r2SCAN run on MgGa₂GeN₄ (#121) finished: formation energy = -0.67 eV per atom
r2SCAN run on BaCo₂Al₉ (#191) finished: density = 3.89 g/cm3, E_hull (compound itself excluded from the hull) = -61 meV per atom, atomization energy per atom = 4.07 eV per atom, density of states at the Fermi level = 0.13 per eV per atom
HSE06 run on cubic ruthenium diselenide finished: calculated Eg (direct) = 1.41 eV
r2SCAN run on InV₂O₆ (#2) finished: bulk elastic modulus = 140 GPa